Simulation summary

HSE06 on r2SCAN+rVV10 geometries run on substrate-free Hf0.5Zr0.5O2 film 6 cation layers thick, cut parallel to the (100) plane of the antipolar Pbca crystal, Miller indices referred to a 10.0 × 5.2 × 5.1 Å cell, alternating Hf and Zr planes, 1 H2O adsorbed per 27 Å² cell on each surface (remark: this method missed its lab check; sensitive to the arrangement of H; the k-mesh can miss a band edge) finished: ionisation potential from the bulk valence band maximum averaged over the two faces = 7.76 eV
r2SCAN+rVV10 run on unsupported 6-cation-layer HfO2 (100) slab cleaved from the centrosymmetric orthorhombic Pbcn phase, indexed with a = 4.9 Å, b = 5.7 Å, c = 5.2 Å, no adsorbates (remark: not checked against measurements; the k-mesh can miss a band edge) finished: average ionization potential of the two surfaces = 7.70 eV, Eea averaged over the two sides = 3.17 eV, computed band gap Eg (counting any surface states) = 4.53 eV